Calculations on a freestanding 0.75-nm-thick (110)-oriented thin film of CoSi2 (cobalt disilicide) (space group Fm-3m, #225) (4 atomic planes, ordered array of 5 Cl adatoms per nm² on the upper surface, at 300 K, current flow in the [001] direction) with PBEsol on rescaled r2SCAN geometries (remark: not checked against measurements) yield a ballistic conductance per unit width of 3.66 G₀/nm, a ballistic conductance per unit cross-sectional area of 0.377 ×10¹⁵ S/m², a specific ballistic conductance (G/A) divided by its bulk value of 0.468, a conductivity relative to bulk at the same constant relaxation time of 0.134 and a ballistic conductance relative to the clean film along the same crystal direction of 0.561. With r2SCAN, we obtain for a freestanding 0.68-nm-thick (110)-oriented thin film of Ir (iridium) (space group Fm-3m, #225) (5 atomic planes, ordered array of 9.5 N adatoms per nm² on the upper surface, at 300 K, current flow in the [001] direction) (remark: not checked against measurements; the adsorbed layer is unstable against desorbing as molecules) a ballistic conductance per unit width of 8.25 G₀/nm, a ballistic conductance per unit cross-sectional area of 0.938 ×10¹⁵ S/m², a specific ballistic conductance (G/A) divided by its bulk value of 0.464 and a conductivity relative to bulk at the same constant relaxation time of 0.173. With r2SCAN, we obtain for a free-standing 1.82 nm thick (111) film of Mo (space group Im-3m) (20 atomic layers, 300 K, current along [1-21]) (remark: not checked against measurements) a ballistic conductance per unit width of 9.17 G₀/nm, a ballistic conductance per unit cross-sectional area of 0.390 ×10¹⁵ S/m², a specific ballistic conductance (G/A) divided by its bulk value of 0.327 and a conductivity relative to bulk at the same constant relaxation time of 0.139. With PBEsol + non-self-consistent spin-orbit coupling on rescaled r2SCAN geometries, we obtain for a freestanding 2.95-nm-thick (110)-oriented thin film of RuAl (ruthenium monoaluminide) (space group Pm-3m, #221) (14 ML, T = 300 K, I ∥ [1-10]) (remark: not checked against measurements; functionals differ widely on its moments) a ballistic conductance per unit width of 32.9 G₀/nm, a ballistic conductance per unit cross-sectional area of 0.865 ×10¹⁵ S/m², a specific ballistic conductance (G/A) divided by its bulk value of 0.648 and a conductivity relative to bulk at the same constant relaxation time of 0.522.